Calculated properties

We ran r2SCAN on RhZn2Ge (space group P63/mmc) and found that its V/N is 15.2 Å^3/atom. We ran r2SCAN+rVV10 on Fr2CuBrCl3 (space group I4mm, #107) and found that its average volume of francium atoms by Bader partitioning is 41.1 Å3, its average volume of copper atoms by Bader partitioning is 11.2 Å3, its average volume of bromine atoms by Bader partitioning is 37.2 Å3 and its average volume of chlorine atoms by Bader partitioning is 28.7 Å3.